crystal; case; functional; remark; C_Q(¹⁷O) [MHz]
a-InGaZnO4 obtained at a quenching rate of 270 K ps⁻¹; O atom (bonded to 1 In, 1 Ga and 2 Zn at 1.93 to 2.11 Å), defect-free, melt-quenched sample 1; HSE06 on r²SCAN geometries; "such values missed their lab check; a learned potential made the glass"; -1.89